SevenNet-0 (machine-learned potential) run on As3N5 (Imm2) finished: volume per atom = 12.0 Å³ per atom
r2SCAN+rVV10 run on TiOTe (P3m1) finished: electronic DOS in a window of about ±0.2 eV centered on the Fermi energy = 0.466 states/eV per atom, ⟨vF⟩ = 1.845 10⁵ m/s
DFT (PBEsol) run on 2H-LiNbS2 (P6_3/mmc, no. 194), uniaxially strained by -3.6% along [11-20] finished: mean ε_trans = 0.827 %
DFT (PBE) run on La1 Na1 O6 Sn2 (P4/mmm, no. 123), at p = 9 GPa (remark: doubtful) finished: volume per atom = 12.8 Å³ per atom